First-principles data

An ordered monolayer of the thiol C10H5F17S (R-SH → RS* + ½ H2, R = 1H,1H,2H,2H-perfluorodecyl) on (111) face of bare nickel (molecular coverage 2.75 nm⁻², 1 per periodic cell) was studied in BEEF-vdW on rev-vdW-DF2 geometries (remark: not checked against measurements; uncertain by about 0.2 μB), where its adsorption-induced change in the spin magnetic moment of the ferromagnetic slab equals -0.4 μB per molecule.